| compound | system | method | shortest Ge-C distance, centre to ligand [Å] | d<sub>max</sub>(Ge-C), center to ligand [Å] | shortest Ge-N distance, centre to ligand [Å] | d<sub>max</sub>(Ge-N), center to ligand [Å] | central Ge atomic charge from intrinsic atomic orbitals [e] | q<sub>Bader</sub>(Ge), central atom [e] |
|---|---|---|---|---|---|---|---|---|
| gaseous GeMe3(iPr-amd) | iPr-amd: N,N'-diisopropylacetamidinato | PBE0-D3(BJ) | 1.945 | 1.962 | 1.900 | 2.714 | 1.10 | 1.76 |